Calculated properties

Calculations on the reaction Co(C5H5)(CO)* → Co(C5H5)* + CO* (further dissociation; following CoCp(CO)2 → Co(C5H5)(CO)* + CO*; the grafted Co is bonded to four Ta of the surface) on uncovered Ta(110) surface (A = 1.23 nm² per surface cell) with r2SCAN+rVV10 (remark: not checked against measurements) yield a reaction energy of -0.13 eV.

Calculations on Ga interstitial in a-Ni₅₅W₄₅ (atom relaxed after insertion at the largest voids, unweighted mean over sites) with r2SCAN (remark: this method missed its lab check; a learned potential made the glass; other atoms move most in some hops; single hops understate the barrier to diffusion) yield a minimum single-hop barrier of 2.28 eV.

Calculations on an In atom (bonded to 6 O; 3.96 Å from the defect) at an O vacancy holding one H (charge -1; as H on metal; the missing O was bonded to 2 In and 1 Ga; nearest metals In at 1.6 Å, Ga at 1.8 Å, In at 2.2 Å, In at 3.5 Å and In at 3.5 Å) in In-Ga-O in the amorphous phase (In:Ga at. ratio 2:1) with HSE06 on r2SCAN geometries (remark: such values missed their lab check, which had only other elements; a learned potential made the glass; it may ionize in a larger cell; metals trap two of the electrons, and in HSE06 such forms are almost never as stable as charge +1; the sign means little, as η is near 1) yield a C_Q(¹¹⁵In) of 64 MHz.

Calculations on a nearest-neighbor In(Ga)–Mn(Ga) pair in wurtzite gallium nitride (P6₃mc) (charge -1, spin 5/2, about Cs symmetry, nucleus: Ga with 4 N at 1.90 to 1.96 Å, 3.16 Å from the atom with the most spin, mean of 2 alike) with HSE06 (remark: the isotropic part lacks core polarization) yield a ⁶⁹Ga principal hyperfine coupling constant (smallest in magnitude) of 6.99 MHz, a middle principal value of A(⁶⁹Ga) by magnitude of 7.87 MHz and a ⁶⁹Ga principal hyperfine coupling constant (largest in magnitude) of 9.10 MHz.

With r2SCAN+rVV10, we obtain for Ca-doped tetragonal (P42/nmc) ZrO₂ with Ca on 6.25% of cation sites and compensating vacancies on 3.12% of O sites (epitaxially strained to the (001) plane of the polar phase at +2% biaxial strain, in its own lowest-energy orientation, single Zr₃₀Ca₂O₆₂ SQS) (remark: this method missed its lab check; the polar phase is strongly distorted; the tetragonal cell is distorted, and is tetragonal only on average) a film energy relative to the polar orthorhombic phase (Pca2_1) film of 10.2 meV per formula unit.

Calculations on vacancy-assisted Pd migration in TaTiN₂ (I4₁/amd) (ordered-alloy cell, substitutional defect at N as a complex with a N monovacancy) with r2SCAN yield a palladium Bader net charge in the minimum-energy state of -1.15 e, a magnetic moment of the palladium atom in the minimum-energy configuration of 0 μB, a relaxation volume Ω_rel of the lowest-energy state of 11.3 Å³, a shortest Pd-Ti distance in the lowest-energy state of 2.32 angstrom, a shortest Pd-Ta distance in the lowest-energy state of 2.47 angstrom and a shortest Pd-N distance in the lowest-energy state of 2.91 angstrom.

With r2SCAN on HSE06 geometries, we obtain for the point defect Be(Si) in 4H-silicon carbide (P6₃mc) (4H host, spin-1 center with charge 0 at the hexagonal silicon site, roughly Cs symmetric) (remark: such values missed their lab check; not corrected for spin contamination) a spin-spin dipolar zero-field splitting parameter D of 1796 MHz and an unsigned ZFS E value (electron spin dipolar term only) of 284 MHz.

With HSE06, we obtain for Ta on Cd's site in Mg3CdTe4 (P-43m) (an ordered alloy) a luminescence band width at room temperature for capture of a hole by the defect with charge 0 of 0.27 eV.

Calculations on a lone Bi adatom at a square-microfaceted A step on Re(0001) with RPBE (remark: the same calculation in r2SCAN+rVV10 missed its lab check on metal adatoms) yield an adsorption energy at the base of the step, with respect to an isolated atom (negative means binding) of -4.217 eV.

With HSE06, we obtain for a nearest-neighbor Mg(Si)–Hᵢ pair in β-silicon nitride (total magnetization (μB): 1 for q = 0, 0 for q = -1, metastable minimum for q = -1) (remark: such energies were too low in their lab check) a vertical luminescence energy for conduction-band electron capture, initial defect charge 0 of 4.01 eV and a vertical excitation energy from the VBM to the defect level, initial charge state 0 of 1.76 eV.

Calculations on an O atom (bonded to 2 In and 1 Ga; 3.12 Å from the defect) at an O vacancy holding two H (charge +2; as one H on metal and a hydroxyl; the missing O was bonded to 3 In and 1 Ga; nearest metals Ga at 1.8 Å, In at 2.2 Å, In at 2.5 Å, In at 2.8 Å and In at 3.6 Å) in amorphous 10:1:1 indium-gallium-zinc oxide with HSE06 on r2SCAN geometries (remark: such values missed their lab check; a learned potential made the glass; includes a lasting rearrangement of the glass) yield an electric quadrupole coupling constant C_Q of the O-17 nucleus of 5.12 MHz.

Calculations on the point defect Pd(Ga) in zinc blende gallium phosphide (charge 0, spin 3/2, about Td symmetry, nucleus: P with 1 Pd at 2.36 Å and 3 Ga at 2.36 Å, 2.36 Å from the atom with the most spin, mean of 4 alike) with DD-PBE0 on HSE06 geometries (remark: the ground state is unsure) yield a spin density integrated over the atom's Voronoi cell of 0.304 electrons.

With harmonic transition-state theory on RPBE//rev-vdW-DF2, we obtain for the splitting of adsorbed SiHCl₃ into adsorbed SiHCl₂ and one Cl adatom on the Si-terminated (112) face of tetragonal WSi₂ precovered with chlorine at an areal density of 8.0 atoms/nm² (in-plane cell area 1.24 nm²) (remark: the surface itself rearranges; the layer rearranges into a lower form than its reference; the layer has a lower arrangement that the search missed; counts from the reactant's rearranged layer; the top may be too high, as its layer is in a higher form than the reactant's; may include a further rebuilding of the surface; the reactant is unbound in this method, so this means little) a base-10 logarithm of the forward reaction rate constant in s⁻¹ at 200 °C of -39.3, a base-10 logarithm of the forward reaction rate constant in s⁻¹ at 300 °C of -30.3 and a base-10 logarithm of the forward reaction rate constant in s⁻¹ at 400 °C of -24.1.

Calculations on a shorted capacitor of polar (Pca21) Hf0.5Zr0.5O2 (001) between RuAl(110) electrodes (8 cation planes thick, ordered alloy, CsCl-type RuAl strained to fit the film, abrupt single-domain model, polarization counted from cubic fluorite, with 1 O removed for each outermost cation at its top interface, at the bottom electrode) with r2SCAN+rVV10 (remark: this method missed its lab check; includes any change in the interface's bonding) yield a change in electron barrier height on polarisation reversal (pointing away from the electrode minus towards it) of -0.35 eV and an effective screening length of the metal–ferroelectric interface of -0.032 angstrom.

With r2SCAN-D4/SMD//B3LYP-D4 with no outer waters and a literature proton hydration energy, we obtain for the dissociation of aqueous [Cr(C₂H₅O₇P₂)(H₂O)₄] into H⁺ and [Cr(C₂H₅O₇P₂)(OH)(H₂O)₃]⁻ (ligand, in any protonation state: 1-hydroxyethane-1,1-diphosphonate) (remark: the same calculation in ωB97M-V/SMD missed its lab check; the method's mean absolute error on like measurements is 4.0 log units) an acid dissociation exponent at 25 °C of 4.1.

With r2SCAN, we obtain for Si on Y's site next to interstitial H in cubic Y2O3 (Ia-3) (charge +2, C1 symmetry, local vibrational mode: the 7th highest of 7) (remark: its lab check passed, but had no case like this) a harmonic frequency of 733 cm-1 and an ω_harm (defect ²⁸Si → ³⁰Si) of 729 cm-1.

With binary-encounter-Bethe (BEB) theory on G0W0 levels//ωB97X-D3(BJ), we obtain for gaseous InMe(NHtBu) (name: (tert-butylamido)(methyl)indium) (remark: not checked against measurements) a total ionisation cross section σ_ion for 50 eV electrons of 21.7 Å², a total ionisation cross section σ_ion for 70 eV electrons of 22.8 Å², a total ionisation cross section σ_ion for 100 eV electrons of 22.1 Å², a total ionisation cross section σ_ion for 200 eV electrons of 17.6 Å², a total ionisation cross section σ_ion for 500 eV electrons of 10.4 Å² and a total ionisation cross section σ_ion for 1000 eV electrons of 6.34 Å².

Calculations on [WOCl(OH)₃(H₂O)]⁻ in aqueous solution (distorted O_h, 2S+1 = 2) with B3LYP-D4/C-PCM with no outer waters yield a maximum harmonic frequency ω_max of 3834 cm-1.

With rev-vdW-DF2 on r2SCAN+rVV10 geometries, we obtain for the reaction Ge-Ge + HF → Ge-F + H-Ge of one molecule with one Ge-Ge bond in GeSe in the amorphous state (one 2.62 Å site chosen for a low transition-state energy, attacked Ge having 2 Se and 2 Ge nearest neighbours, leaving Ge having 1 Se and 2 Ge, at angles of 81° and 101° to the bond) (remark: not checked against measurements; a learned potential made the glass) an energy of the unreacted molecule adjacent to the bond vs. the isolated molecule and guest-free glass of 0.29 eV.

With optB86b-vdW on r2SCAN geometries, we obtain for Sc on Rh's site in Rh (Fm-3m) (remark: not checked against measurements) a Sc defect formation energy (reference: elemental bulk Sc) of -2.17 eV.

With r2SCAN+rVV10, we obtain for the band of the O-H stretch of hydrogen-bonded OH bonded to Si (2 modes per cell) at the reacting site after the step O-MoCl4* + N2H4 → O-MoCl3(NHNH2)* + HCl (earlier: MoCl5 binds at O-H and loses Cl as HCl) on α-cristobalite SiO2(101) with 4.9 single silanols per nm² (1.6 nm² cell) (remark: the product may have lower forms) an average bond length for the stretching mode of 0.973 angstrom, an axial component of the bond's Cartesian interatomic force constant of 44.0 eV/Å² and a d_HB(H···Cl) of 2.28 angstrom.

Calculations on rock salt Zn0.67Mg0.33O with La on 4.17% of the cation sites and compensating vacancies on 2.08% of the cation sites (stress-free, one quasi-random Zn29Mg16La2O48 cell) with HSE06 on r2SCAN+rVV10 geometries (remark: this method missed its lab check) yield a calculated E_g (counting any defect levels) of 3.55 eV.

With r2SCAN, we obtain for an O atom (bonded to 3 In and 1 Zn; 2.61 Å from the defect) at interstitial H (charge -1; as H on metal; nearest metals Zn at 1.7 Å, In at 2.1 Å, In at 2.2 Å, In at 3.0 Å and In at 3.0 Å) in In-Zn-O in the amorphous phase (In:Zn at. ratio 2:1) (remark: such values missed their lab check; a learned potential made the glass; usually not the lowest form at this charge) an electric quadrupole coupling constant C_Q of the O-17 nucleus of -3.09 MHz and an EFG asymmetry parameter η of 0.25.

With r2SCAN+rVV10, we obtain for a single H adatom on monolayer 1T-PtSe2 (remark: not checked against measurements; one such structure, met by chance) an adsorption energy vs. the gas-phase atom in the incorporated or restructured geometry of -1.347 eV.